Relaxed structures from a DFT study of these cases:
- a 2-atom Fe cluster on bare wurtzite ZnO(10-10)
- a single Fe adatom on bare wurtzite ZnO(10-10)
- a 3-atom Fe cluster on bare wurtzite ZnO(10-10)
- a 4-atom Fe cluster on bare wurtzite ZnO(10-10)
- a 5-atom Fe cluster on bare wurtzite ZnO(10-10)
- a 6-atom Fe cluster on bare wurtzite ZnO(10-10)

They can include metastable forms and reference structures, such as a clean host or a free molecule. Learned potentials proposed many of the starting structures, and made any amorphous part.

A slab (Fe6O64Zn64, net moment 20 μB), relaxed in r2SCAN+rVV10 with the first 64 atoms held:
134
Lattice="12.9027 0 0 0 10.3924 0 0 0 27.8" pbc="T T F"
O 1.607 1.972 2
O 4.833 1.972 2
O 8.059 1.972 2
O 11.284 1.972 2
O 1.607 7.168 2
O 4.833 7.168 2
O 8.059 7.168 2
O 11.284 7.168 2
Zn 1.607 0.163 2.344
Zn 4.833 0.163 2.344
Zn 8.059 0.163 2.344
Zn 11.284 0.163 2.344
Zn 1.607 5.359 2.344
Zn 4.833 5.359 2.344
Zn 8.059 5.359 2.344
Zn 11.284 5.359 2.344
Zn 3.22 2.578 2.815
Zn 6.446 2.578 2.815
Zn 9.671 2.578 2.815
Zn 12.897 2.578 2.815
Zn 3.22 7.774 2.815
Zn 6.446 7.774 2.815
Zn 9.671 7.774 2.815
Zn 12.897 7.774 2.815
O 3.22 4.541 2.964
O 6.446 4.541 2.964
O 9.671 4.541 2.964
O 12.897 4.541 2.964
O 3.22 9.737 2.964
O 6.446 9.737 2.964
O 9.671 9.737 2.964
O 12.897 9.737 2.964
O 3.22 1.941 4.765
O 6.446 1.941 4.765
O 9.671 1.941 4.765
O 12.897 1.941 4.765
O 3.22 7.137 4.765
O 6.446 7.137 4.765
O 9.671 7.137 4.765
O 12.897 7.137 4.765
Zn 3.22 5.179 4.878
Zn 6.446 5.179 4.878
Zn 9.671 5.179 4.878
Zn 12.897 5.179 4.878
Zn 3.22 10.376 4.878
Zn 6.446 10.376 4.878
Zn 9.671 10.376 4.878
Zn 12.897 10.376 4.878
Zn 1.607 2.556 5.675
Zn 4.833 2.556 5.675
Zn 8.059 2.556 5.675
Zn 11.284 2.556 5.675
Zn 1.607 7.752 5.675
Zn 4.833 7.752 5.675
Zn 8.059 7.752 5.675
Zn 11.284 7.752 5.675
O 1.607 4.53 5.758
O 4.833 4.53 5.758
O 8.059 4.53 5.758
O 11.284 4.53 5.758
O 1.607 9.726 5.758
O 4.833 9.726 5.758
O 8.059 9.726 5.758
O 11.284 9.726 5.758
O 1.614 1.939 7.548
O 11.282 1.937 7.549
O 4.813 1.946 7.585
O 8.085 1.948 7.589
Zn 1.663 5.175 7.597
Zn 11.233 5.173 7.598
O 1.625 7.147 7.563
O 4.831 7.123 7.569
O 8.054 7.118 7.566
O 11.27 7.146 7.567
Zn 1.624 10.374 7.62
Zn 4.826 10.362 7.643
Zn 8.053 10.365 7.638
Zn 11.265 10.373 7.615
Zn 4.836 5.14 7.655
Zn 8.062 5.134 7.658
O 12.899 4.548 8.397
Zn -0.001 7.793 8.391
Zn 6.444 7.774 8.448
Zn 3.182 2.592 8.498
Zn 6.446 2.566 8.46
Zn 9.718 2.586 8.506
Zn 12.9 2.578 8.459
Zn 3.233 7.772 8.467
Zn 9.653 7.764 8.457
O 12.892 9.743 8.538
O 6.448 4.529 8.578
O 3.211 4.561 8.601
O 9.688 4.552 8.604
O 3.205 9.737 8.589
O 6.444 9.739 8.57
O 9.677 9.73 8.573
Zn 0.006 5.175 10.19
O 0.001 2.007 10.303
O 0.015 7.154 10.314
Zn 9.621 0.029 10.448
Zn 12.866 0.079 10.35
O 6.449 1.94 10.395
O 3.162 1.997 10.401
O 9.75 1.982 10.415
O 3.203 7.118 10.394
O 6.443 7.125 10.371
O 9.665 7.089 10.377
Zn 3.245 0.044 10.478
Zn 3.173 5.128 10.549
Zn 6.453 5.15 10.527
Zn 6.438 10.363 10.524
Zn 9.735 5.098 10.558
Zn 4.816 2.747 11.005
Zn 8.087 2.733 11.003
Zn 11.285 7.839 10.978
Zn 1.609 7.93 11.006
Zn 4.83 7.937 10.989
Zn 8.057 7.934 10.985
O 4.814 4.569 11.344
O 8.086 4.554 11.342
O 11.271 9.693 11.335
O 4.807 9.754 11.332
O 8.073 9.75 11.334
O 1.474 4.599 11.36
O 11.444 4.608 11.378
O 1.572 9.78 11.37
Zn 11.341 2.511 11.514
Zn 1.581 2.559 11.488
Fe 0.004 4.223 12.653
Fe 1.036 0.47 12.901
Fe 11.584 0.218 13.002
Fe 12.008 2.316 13.971
Fe 1.342 2.446 14.118
Fe 0.136 0.424 14.976

A slab (Fe6O64Zn64, net moment 20 μB), relaxed in r2SCAN+rVV10 with the first 64 atoms held:
134
Lattice="12.9027 0 0 0 10.3924 0 0 0 27.8" pbc="T T F"
O 1.607 1.972 2
O 4.833 1.972 2
O 8.059 1.972 2
O 11.284 1.972 2
O 1.607 7.168 2
O 4.833 7.168 2
O 8.059 7.168 2
O 11.284 7.168 2
Zn 1.607 0.163 2.344
Zn 4.833 0.163 2.344
Zn 8.059 0.163 2.344
Zn 11.284 0.163 2.344
Zn 1.607 5.359 2.344
Zn 4.833 5.359 2.344
Zn 8.059 5.359 2.344
Zn 11.284 5.359 2.344
Zn 3.22 2.578 2.815
Zn 6.446 2.578 2.815
Zn 9.671 2.578 2.815
Zn 12.897 2.578 2.815
Zn 3.22 7.774 2.815
Zn 6.446 7.774 2.815
Zn 9.671 7.774 2.815
Zn 12.897 7.774 2.815
O 3.22 4.541 2.964
O 6.446 4.541 2.964
O 9.671 4.541 2.964
O 12.897 4.541 2.964
O 3.22 9.737 2.964
O 6.446 9.737 2.964
O 9.671 9.737 2.964
O 12.897 9.737 2.964
O 3.22 1.941 4.765
O 6.446 1.941 4.765
O 9.671 1.941 4.765
O 12.897 1.941 4.765
O 3.22 7.137 4.765
O 6.446 7.137 4.765
O 9.671 7.137 4.765
O 12.897 7.137 4.765
Zn 3.22 5.179 4.878
Zn 6.446 5.179 4.878
Zn 9.671 5.179 4.878
Zn 12.897 5.179 4.878
Zn 3.22 10.376 4.878
Zn 6.446 10.376 4.878
Zn 9.671 10.376 4.878
Zn 12.897 10.376 4.878
Zn 1.607 2.556 5.675
Zn 4.833 2.556 5.675
Zn 8.059 2.556 5.675
Zn 11.284 2.556 5.675
Zn 1.607 7.752 5.675
Zn 4.833 7.752 5.675
Zn 8.059 7.752 5.675
Zn 11.284 7.752 5.675
O 1.607 4.53 5.758
O 4.833 4.53 5.758
O 8.059 4.53 5.758
O 11.284 4.53 5.758
O 1.607 9.726 5.758
O 4.833 9.726 5.758
O 8.059 9.726 5.758
O 11.284 9.726 5.758
O 4.837 1.927 7.536
O 8.053 1.935 7.547
O 1.617 1.942 7.574
O 11.259 1.941 7.582
Zn 1.602 5.142 7.64
Zn 11.297 5.141 7.646
Zn 4.812 5.169 7.615
Zn 8.084 5.153 7.629
O 1.603 7.124 7.561
O 4.824 7.145 7.564
O 8.072 7.134 7.56
O 11.291 7.126 7.562
Zn 1.603 10.364 7.642
Zn 4.837 10.362 7.628
Zn 8.065 10.369 7.625
Zn 11.274 10.362 7.647
Zn 6.453 7.741 8.431
Zn 3.206 7.774 8.44
Zn 9.684 7.764 8.45
Zn 12.898 7.778 8.447
Zn 3.26 2.573 8.474
Zn 6.441 2.61 8.453
Zn 9.623 2.581 8.511
Zn 12.891 2.563 8.464
O 9.681 4.545 8.547
O 6.434 4.577 8.496
O 0.004 4.527 8.566
O 3.226 4.543 8.555
O 3.231 9.733 8.566
O 6.454 9.705 8.559
O 9.652 9.729 8.587
O 12.893 9.739 8.569
O 6.41 1.998 10.274
Zn 6.45 0.073 10.366
O 12.892 1.94 10.392
O 3.269 1.969 10.359
O 9.609 1.956 10.402
Zn 6.5 5.063 10.407
O 0.006 7.12 10.36
O 3.204 7.098 10.355
O 6.459 7.088 10.353
O 9.679 7.117 10.367
Zn 3.185 0.021 10.458
Zn 9.699 0.018 10.484
Zn 0.012 5.143 10.516
Zn 3.201 5.112 10.466
Zn 9.664 5.111 10.506
Zn 12.888 10.37 10.527
Zn 1.636 2.715 11.019
Zn 11.243 2.742 10.996
Zn 4.834 7.829 10.964
Zn 1.607 7.946 10.983
Zn 8.064 7.863 10.992
Zn 11.297 7.926 10.983
O 8.059 4.51 11.29
O 11.297 4.561 11.325
O 4.837 9.676 11.318
O 11.265 9.738 11.34
O 1.622 9.757 11.331
O 1.624 4.54 11.354
O 4.851 4.582 11.358
O 8.042 9.71 11.406
Zn 4.873 2.473 11.472
Zn 7.997 2.604 11.489
Fe 5.235 0.343 12.892
Fe 7.585 0.438 12.925
Fe 5.178 4.385 13.206
Fe 6.679 2.499 13.659
Fe 4.438 2.198 14.062
Fe 6.133 0.709 15.013

A slab (Fe6O64Zn64, net moment 18 μB), relaxed in r2SCAN+rVV10 with the first 64 atoms held:
134
Lattice="12.9027 0 0 0 10.3924 0 0 0 27.8" pbc="T T F"
O 1.607 1.972 2
O 4.833 1.972 2
O 8.059 1.972 2
O 11.284 1.972 2
O 1.607 7.168 2
O 4.833 7.168 2
O 8.059 7.168 2
O 11.284 7.168 2
Zn 1.607 0.163 2.344
Zn 4.833 0.163 2.344
Zn 8.059 0.163 2.344
Zn 11.284 0.163 2.344
Zn 1.607 5.359 2.344
Zn 4.833 5.359 2.344
Zn 8.059 5.359 2.344
Zn 11.284 5.359 2.344
Zn 3.22 2.578 2.815
Zn 6.446 2.578 2.815
Zn 9.671 2.578 2.815
Zn 12.897 2.578 2.815
Zn 3.22 7.774 2.815
Zn 6.446 7.774 2.815
Zn 9.671 7.774 2.815
Zn 12.897 7.774 2.815
O 3.22 4.541 2.964
O 6.446 4.541 2.964
O 9.671 4.541 2.964
O 12.897 4.541 2.964
O 3.22 9.737 2.964
O 6.446 9.737 2.964
O 9.671 9.737 2.964
O 12.897 9.737 2.964
O 3.22 1.941 4.765
O 6.446 1.941 4.765
O 9.671 1.941 4.765
O 12.897 1.941 4.765
O 3.22 7.137 4.765
O 6.446 7.137 4.765
O 9.671 7.137 4.765
O 12.897 7.137 4.765
Zn 3.22 5.179 4.878
Zn 6.446 5.179 4.878
Zn 9.671 5.179 4.878
Zn 12.897 5.179 4.878
Zn 3.22 10.376 4.878
Zn 6.446 10.376 4.878
Zn 9.671 10.376 4.878
Zn 12.897 10.376 4.878
Zn 1.607 2.556 5.675
Zn 4.833 2.556 5.675
Zn 8.059 2.556 5.675
Zn 11.284 2.556 5.675
Zn 1.607 7.752 5.675
Zn 4.833 7.752 5.675
Zn 8.059 7.752 5.675
Zn 11.284 7.752 5.675
O 1.607 4.53 5.758
O 4.833 4.53 5.758
O 8.059 4.53 5.758
O 11.284 4.53 5.758
O 1.607 9.726 5.758
O 4.833 9.726 5.758
O 8.059 9.726 5.758
O 11.284 9.726 5.758
O 4.823 1.918 7.541
O 8.04 1.926 7.542
O 11.305 1.916 7.538
O 8.069 7.14 7.541
O 11.287 7.137 7.55
O 1.615 1.926 7.559
Zn 1.598 5.155 7.649
Zn 4.816 5.175 7.637
Zn 8.065 5.185 7.613
Zn 11.301 5.179 7.624
O 1.587 7.13 7.587
O 4.851 7.147 7.586
Zn 4.843 10.335 7.647
Zn 8.039 10.35 7.624
Zn 11.284 10.332 7.647
Zn 1.615 10.335 7.651
Zn 0.001 2.547 8.443
Zn 9.671 2.548 8.387
Zn 3.226 2.558 8.448
Zn 6.435 2.606 8.405
O 9.677 4.508 8.508
O 6.455 4.566 8.539
Zn 6.495 7.75 8.497
Zn 3.214 7.77 8.464
Zn 9.679 7.795 8.468
Zn 12.855 7.771 8.526
O 12.9 9.733 8.549
O 3.218 4.528 8.573
O 12.879 4.519 8.586
O 3.235 9.73 8.57
O 6.461 9.715 8.592
O 9.638 9.755 8.558
O 9.671 7.048 10.241
O 6.32 1.975 10.256
O 9.758 1.958 10.255
O 0.028 1.885 10.357
O 3.22 1.903 10.366
Zn 9.647 5.083 10.363
O 3.236 7.142 10.391
O 6.554 7.079 10.384
O 12.833 7.155 10.425
Zn 6.392 0.003 10.457
Zn 6.445 5.088 10.46
Zn 0.022 5.218 10.478
Zn 3.199 5.183 10.517
Zn 3.251 10.318 10.531
Zn 9.697 10.344 10.46
Zn 12.868 10.273 10.515
Zn 1.617 2.726 10.976
Zn 11.332 2.667 10.964
Zn 4.784 2.804 10.973
Zn 1.578 7.927 11.001
Zn 4.916 7.851 11.018
Zn 8.042 2.276 11.147
O 8.043 4.204 11.3
O 1.587 4.537 11.335
O 1.618 9.747 11.327
O 4.877 9.677 11.345
O 11.244 9.664 11.271
O 11.29 4.503 11.4
O 4.832 4.608 11.361
Fe 8.193 7.273 11.458
Zn 11.198 7.767 11.527
O 8.038 0.308 11.554
Fe 8.386 5.26 12.826
Fe 10.738 5.581 12.917
Zn 8.063 9.367 12.874
Fe 9.643 7.536 13.52
Fe 7.456 7.159 13.854
Fe 9.263 5.733 14.878

A slab (Fe6O64Zn64, net moment 19.8 μB), relaxed in PBEsol with the first 64 atoms held:
134
Lattice="12.9027 0 0 0 10.3924 0 0 0 27.8" pbc="T T F"
O 1.607 1.972 2
O 4.833 1.972 2
O 8.059 1.972 2
O 11.284 1.972 2
O 1.607 7.168 2
O 4.833 7.168 2
O 8.059 7.168 2
O 11.284 7.168 2
Zn 1.607 0.163 2.344
Zn 4.833 0.163 2.344
Zn 8.059 0.163 2.344
Zn 11.284 0.163 2.344
Zn 1.607 5.359 2.344
Zn 4.833 5.359 2.344
Zn 8.059 5.359 2.344
Zn 11.284 5.359 2.344
Zn 3.22 2.578 2.815
Zn 6.446 2.578 2.815
Zn 9.671 2.578 2.815
Zn 12.897 2.578 2.815
Zn 3.22 7.774 2.815
Zn 6.446 7.774 2.815
Zn 9.671 7.774 2.815
Zn 12.897 7.774 2.815
O 3.22 4.541 2.964
O 6.446 4.541 2.964
O 9.671 4.541 2.964
O 12.897 4.541 2.964
O 3.22 9.737 2.964
O 6.446 9.737 2.964
O 9.671 9.737 2.964
O 12.897 9.737 2.964
O 3.22 1.941 4.765
O 6.446 1.941 4.765
O 9.671 1.941 4.765
O 12.897 1.941 4.765
O 3.22 7.137 4.765
O 6.446 7.137 4.765
O 9.671 7.137 4.765
O 12.897 7.137 4.765
Zn 3.22 5.179 4.878
Zn 6.446 5.179 4.878
Zn 9.671 5.179 4.878
Zn 12.897 5.179 4.878
Zn 3.22 10.376 4.878
Zn 6.446 10.376 4.878
Zn 9.671 10.376 4.878
Zn 12.897 10.376 4.878
Zn 1.607 2.556 5.675
Zn 4.833 2.556 5.675
Zn 8.059 2.556 5.675
Zn 11.284 2.556 5.675
Zn 1.607 7.752 5.675
Zn 4.833 7.752 5.675
Zn 8.059 7.752 5.675
Zn 11.284 7.752 5.675
O 1.607 4.53 5.758
O 4.833 4.53 5.758
O 8.059 4.53 5.758
O 11.284 4.53 5.758
O 1.607 9.726 5.758
O 4.833 9.726 5.758
O 8.059 9.726 5.758
O 11.284 9.726 5.758
O 1.618 1.941 7.564
O 4.834 1.938 7.556
O 8.055 1.94 7.582
O 11.309 1.946 7.593
Zn 8.072 5.145 7.641
Zn 11.267 5.143 7.64
Zn 1.583 5.171 7.612
Zn 4.856 5.172 7.613
O 1.595 7.147 7.577
O 4.841 7.147 7.576
O 8.059 7.127 7.575
O 11.278 7.125 7.574
Zn 1.598 10.371 7.617
Zn 4.844 10.368 7.621
Zn 8.057 10.357 7.644
Zn 11.273 10.363 7.638
Zn 3.218 7.768 8.432
Zn 0.036 2.581 8.503
Zn 3.229 2.614 8.451
Zn 6.425 2.585 8.472
Zn 9.676 2.57 8.471
O 3.218 4.583 8.52
Zn 6.458 7.779 8.457
Zn 9.669 7.777 8.46
Zn 12.879 7.78 8.453
O 9.67 4.536 8.599
O 6.441 4.556 8.578
O 12.899 4.552 8.572
O 0.004 9.745 8.588
O 3.218 9.733 8.573
O 6.429 9.742 8.604
O 9.67 9.742 8.595
O 3.262 2.043 10.315
Zn 3.208 0.094 10.364
O 9.68 1.945 10.412
O 0.078 1.987 10.427
O 6.425 1.972 10.372
Zn 3.219 5.122 10.385
O 3.225 7.116 10.379
O 6.442 7.133 10.401
O 9.669 7.121 10.391
O 12.878 7.121 10.393
Zn 6.491 0.024 10.495
Zn 12.825 0.037 10.457
Zn 12.836 5.14 10.466
Zn 6.488 5.15 10.479
Zn 9.662 10.375 10.545
Zn 9.669 5.149 10.551
Zn 11.318 2.747 11.004
Zn 8.048 2.756 11.019
Zn 1.6 7.855 11.002
Zn 4.831 7.925 10.986
Zn 8.069 7.965 10.991
Zn 11.265 7.974 10.989
O 1.597 4.566 11.349
Zn 4.847 2.52 11.422
O 4.822 4.588 11.358
O 8.048 4.57 11.401
O 11.287 4.559 11.402
O 1.594 9.711 11.365
O 4.807 9.766 11.415
O 8.042 9.767 11.393
O 11.294 9.777 11.385
Zn 1.694 2.5 11.501
Fe 1.952 0.4 12.849
Fe 4.19 0.444 12.895
Fe 2.075 4.454 13.145
Fe 4.315 4.335 13.157
Fe 5.12 2.29 13.925
Fe 2.952 2.361 13.871

A slab (Fe6O64Zn64, net moment 19.8 μB), relaxed in rev-vdW-DF2 with the first 64 atoms held:
134
Lattice="12.9027 0 0 0 10.3924 0 0 0 27.8" pbc="T T F"
O 1.607 1.972 2
O 4.833 1.972 2
O 8.059 1.972 2
O 11.284 1.972 2
O 1.607 7.168 2
O 4.833 7.168 2
O 8.059 7.168 2
O 11.284 7.168 2
Zn 1.607 0.163 2.344
Zn 4.833 0.163 2.344
Zn 8.059 0.163 2.344
Zn 11.284 0.163 2.344
Zn 1.607 5.359 2.344
Zn 4.833 5.359 2.344
Zn 8.059 5.359 2.344
Zn 11.284 5.359 2.344
Zn 3.22 2.578 2.815
Zn 6.446 2.578 2.815
Zn 9.671 2.578 2.815
Zn 12.897 2.578 2.815
Zn 3.22 7.774 2.815
Zn 6.446 7.774 2.815
Zn 9.671 7.774 2.815
Zn 12.897 7.774 2.815
O 3.22 4.541 2.964
O 6.446 4.541 2.964
O 9.671 4.541 2.964
O 12.897 4.541 2.964
O 3.22 9.737 2.964
O 6.446 9.737 2.964
O 9.671 9.737 2.964
O 12.897 9.737 2.964
O 3.22 1.941 4.765
O 6.446 1.941 4.765
O 9.671 1.941 4.765
O 12.897 1.941 4.765
O 3.22 7.137 4.765
O 6.446 7.137 4.765
O 9.671 7.137 4.765
O 12.897 7.137 4.765
Zn 3.22 5.179 4.878
Zn 6.446 5.179 4.878
Zn 9.671 5.179 4.878
Zn 12.897 5.179 4.878
Zn 3.22 10.376 4.878
Zn 6.446 10.376 4.878
Zn 9.671 10.376 4.878
Zn 12.897 10.376 4.878
Zn 1.607 2.556 5.675
Zn 4.833 2.556 5.675
Zn 8.059 2.556 5.675
Zn 11.284 2.556 5.675
Zn 1.607 7.752 5.675
Zn 4.833 7.752 5.675
Zn 8.059 7.752 5.675
Zn 11.284 7.752 5.675
O 1.607 4.53 5.758
O 4.833 4.53 5.758
O 8.059 4.53 5.758
O 11.284 4.53 5.758
O 1.607 9.726 5.758
O 4.833 9.726 5.758
O 8.059 9.726 5.758
O 11.284 9.726 5.758
O 1.618 1.942 7.587
O 4.833 1.94 7.579
O 8.055 1.941 7.604
O 11.308 1.947 7.616
Zn 1.58 5.159 7.635
Zn 4.857 5.16 7.636
O 1.594 7.146 7.595
O 4.841 7.146 7.595
O 8.061 7.129 7.597
O 11.278 7.127 7.596
Zn 1.596 10.36 7.64
Zn 4.846 10.357 7.645
Zn 8.073 5.136 7.668
Zn 11.267 5.133 7.667
Zn 8.06 10.348 7.671
Zn 11.271 10.354 7.664
Zn 3.229 2.59 8.52
Zn 6.425 2.569 8.534
Zn 9.676 2.557 8.534
Zn 3.217 7.752 8.491
Zn 6.457 7.764 8.517
Zn 9.67 7.763 8.525
Zn 12.881 7.764 8.514
Zn 0.036 2.565 8.564
O 12.899 4.549 8.631
O 3.217 4.573 8.566
O 6.441 4.554 8.635
O 0.003 9.742 8.641
O 3.218 9.731 8.619
O 9.67 4.537 8.661
O 6.43 9.74 8.657
O 9.669 9.742 8.657
Zn 3.211 0.074 10.43
O 3.259 2.035 10.409
Zn 3.216 5.104 10.442
O 3.22 7.112 10.447
Zn 12.831 0.017 10.528
O 9.68 1.942 10.491
O 0.084 1.981 10.505
O 6.418 1.969 10.452
Zn 12.842 5.125 10.544
O 6.441 7.13 10.474
O 9.669 7.12 10.473
O 12.883 7.119 10.467
Zn 6.485 0.006 10.566
Zn 6.484 5.135 10.554
Zn 9.67 5.135 10.636
Zn 9.662 10.36 10.629
Zn 4.826 7.887 11.142
Zn 8.066 7.936 11.15
Zn 11.27 7.944 11.147
Zn 8.044 2.727 11.173
Zn 11.323 2.72 11.156
Zn 1.603 7.827 11.165
Zn 4.847 2.514 11.539
O 1.61 4.571 11.466
O 4.809 4.594 11.467
O 8.042 4.564 11.516
O 11.293 4.554 11.517
O 1.609 9.713 11.475
O 4.793 9.757 11.522
O 8.034 9.764 11.507
O 11.302 9.773 11.5
Zn 1.692 2.494 11.62
Fe 1.946 0.384 13.003
Fe 4.21 0.426 13.046
Fe 4.329 4.373 13.297
Fe 2.065 4.487 13.29
Fe 2.959 2.368 14.024
Fe 5.151 2.302 14.065

A slab (Fe6O64Zn64, net moment 18.1 μB), relaxed in PBEsol with the first 64 atoms held:
134
Lattice="12.9027 0 0 0 10.3924 0 0 0 27.8" pbc="T T F"
O 1.607 1.972 2
O 4.833 1.972 2
O 8.059 1.972 2
O 11.284 1.972 2
O 1.607 7.168 2
O 4.833 7.168 2
O 8.059 7.168 2
O 11.284 7.168 2
Zn 1.607 0.163 2.344
Zn 4.833 0.163 2.344
Zn 8.059 0.163 2.344
Zn 11.284 0.163 2.344
Zn 1.607 5.359 2.344
Zn 4.833 5.359 2.344
Zn 8.059 5.359 2.344
Zn 11.284 5.359 2.344
Zn 3.22 2.578 2.815
Zn 6.446 2.578 2.815
Zn 9.671 2.578 2.815
Zn 12.897 2.578 2.815
Zn 3.22 7.774 2.815
Zn 6.446 7.774 2.815
Zn 9.671 7.774 2.815
Zn 12.897 7.774 2.815
O 3.22 4.541 2.964
O 6.446 4.541 2.964
O 9.671 4.541 2.964
O 12.897 4.541 2.964
O 3.22 9.737 2.964
O 6.446 9.737 2.964
O 9.671 9.737 2.964
O 12.897 9.737 2.964
O 3.22 1.941 4.765
O 6.446 1.941 4.765
O 9.671 1.941 4.765
O 12.897 1.941 4.765
O 3.22 7.137 4.765
O 6.446 7.137 4.765
O 9.671 7.137 4.765
O 12.897 7.137 4.765
Zn 3.22 5.179 4.878
Zn 6.446 5.179 4.878
Zn 9.671 5.179 4.878
Zn 12.897 5.179 4.878
Zn 3.22 10.376 4.878
Zn 6.446 10.376 4.878
Zn 9.671 10.376 4.878
Zn 12.897 10.376 4.878
Zn 1.607 2.556 5.675
Zn 4.833 2.556 5.675
Zn 8.059 2.556 5.675
Zn 11.284 2.556 5.675
Zn 1.607 7.752 5.675
Zn 4.833 7.752 5.675
Zn 8.059 7.752 5.675
Zn 11.284 7.752 5.675
O 1.607 4.53 5.758
O 4.833 4.53 5.758
O 8.059 4.53 5.758
O 11.284 4.53 5.758
O 1.607 9.726 5.758
O 4.833 9.726 5.758
O 8.059 9.726 5.758
O 11.284 9.726 5.758
O 1.62 1.945 7.555
O 4.816 1.945 7.591
O 8.083 1.943 7.591
O 11.28 1.935 7.552
Zn 1.659 5.179 7.601
Zn 11.231 5.172 7.604
O 4.829 7.126 7.578
O 8.052 7.113 7.569
O 11.272 7.147 7.577
O 1.626 7.152 7.572
Zn 1.621 10.377 7.621
Zn 4.829 10.36 7.644
Zn 8.049 10.36 7.64
Zn 11.261 10.367 7.619
Zn 4.842 5.142 7.656
Zn 8.066 5.128 7.663
Zn 12.897 2.594 8.441
O 12.898 4.566 8.431
Zn -0.001 7.795 8.402
Zn 3.191 2.603 8.495
Zn 6.451 2.565 8.467
Zn 9.713 2.582 8.509
Zn 3.233 7.777 8.477
Zn 6.446 7.772 8.457
Zn 9.648 7.758 8.465
O 6.449 4.53 8.594
O 9.692 4.548 8.625
O 3.212 4.571 8.613
O 3.202 9.745 8.605
O 6.44 9.738 8.586
O 9.673 9.726 8.584
O 12.894 9.747 8.555
Zn 12.9 5.202 10.228
O 0.001 2.011 10.284
O 0.035 7.179 10.349
Zn 12.837 0.085 10.365
O 6.45 1.934 10.41
O 3.184 2.001 10.411
O 9.748 1.974 10.424
O 3.192 7.141 10.423
O 6.443 7.117 10.386
O 9.654 7.066 10.392
Zn 9.598 0.021 10.461
Zn 3.279 0.052 10.485
Zn 6.466 5.147 10.548
Zn 6.438 10.359 10.542
Zn 9.742 5.077 10.588
Zn 3.184 5.15 10.553
Zn 8.087 2.736 11.014
Zn 4.837 2.783 10.996
Zn 11.271 7.828 10.961
Zn 4.841 7.948 10.989
Zn 8.058 7.94 10.988
Zn 1.616 7.994 11.02
O 11.251 9.68 11.339
Zn 1.593 2.546 11.426
O 1.489 4.596 11.372
O 4.814 4.594 11.374
O 8.09 4.551 11.386
O 8.063 9.748 11.374
O 1.584 9.843 11.405
O 4.812 9.756 11.374
Zn 11.339 2.484 11.501
O 11.459 4.631 11.454
Fe 0.06 4.11 12.612
Fe 0.972 0.522 12.852
Fe 11.593 0.168 12.997
Fe 12.02 2.253 13.886
Fe 1.316 2.462 14.046
Fe 0.15 0.414 14.911
